Computed values

At the r2SCAN molecular dynamics level, one impact of a neutral 15 eV Ar atom on bare a-Al$_2$O$_3$ surface (incident along the normal, on a line that passes 0.79 Å from O 0.6 Å below the top and 0.88 Å from Al 1.2 Å below the top, slab at 0 K) (remark: the total energy wasn't well conserved; one trajectory, not a mean; a learned potential made the glass) shows a kinetic energy of the remaining atoms at the end of the simulation (546 fs) of 1.97 eV, a potential energy change at the end of the simulation (546 fs) of 2.10 eV and a total energy absorbed by the damping that represents the bulk at the final time of 546 fs of 10.19 eV.